Simulation summary

With AM05, we obtain for GaRhRuGe (F-43m, cubic) a N(E) within ~0.2 eV of EF of 0.268 states/eV per atom, a mean carrier speed at the Fermi energy of 3.877 10⁵ m/s, a Drude plasma energy ħω_p averaged over directions of 3.901 eV and a ρ0λ averaged over transport directions of 21.91 10⁻¹⁶ Ω m².
Calculations on HfMg2O4 (Imma, orthorhombic) with HISS+SOC yield a theoretical band-gap energy of 6.85 eV.